Simulation summary

compound & symmetry & case & method & remark & result \\
\hline
RbCu2I2Br & Imm2 & - & r2SCAN+rVV10 & - & heat of formation -0.7 eV atom⁻¹ \\
Ti3C2H & P-3m1 & - & r²SCAN & the magnetic order is undecided & total magnetic moment per atom 0.0 μ_B/atom \\
N$_4$W$_2$Zr & Pnnm & (121) surface plane & r²SCAN & - & electron work function 4.1 eV \\
LuCuZn2Te4 & R3m & (11-23) surface & r2SCAN+rVV10 & - & E$_{surf}$ 0.6 J/m² \\
NiCr2O7 & Pnma & - & r2SCAN+U & - & calculated smallest valence-to-conduction band separation at the same k-point 2.51 eV \\
Bi2HfO4S & P4/mmm & - & G0W0 from r2SCAN & - & onset of fast impact ionization (II) by conduction electrons in one-shot GW 7.3 eV; one-shot GW band gap adopted for the impact-ionization rate calculation 1.77 eV; G0W0 onset energy for rapid impact ionization by hot holes 5.9 eV; G_0W_0 lifetime τ$_e$ at E − E$_{CBM}$ = 15 eV 0.82 fs \\
CaP$_2$Th & R$\bar{3}$m & - & HSE & - & calculated smallest valence-to-conduction band separation at the same k-point 1.32 eV \\
CCl$_2$N$_2$Zr$_4$ & P$\bar{3}$m1 & - & r2SCAN+D4 & - & total magnetic moment per atom 0.0 μ_B/atom \\
Li2InAl & Pmma & - & r2SCAN, for the best-conducting or the mean polarisation & above a zero of ε1 at 0.45 eV that is too damped to count & energy ħω_pl of the lowest plasma resonance (highest-conductivity or mean polarisation) 12.35 eV \\
SmS2 & Immm & - & r²SCAN & - & heat of formation -2.0 eV atom⁻¹ \\
C$_2$FeSc & P4/nmm & - & r²SCAN & - & ρ 5.00 g/cm³; signed distance to the hull of all other phases (positive above) 41 meV per atom; cohesive energy per atom 6.27 eV atom⁻¹; DOS at E$_F$ 0.27 per eV per atom \\
Cd4OS3 & Pmn21 & (110) surface & r²SCAN & - & E$_{surf}$ 0.5 J/m² \\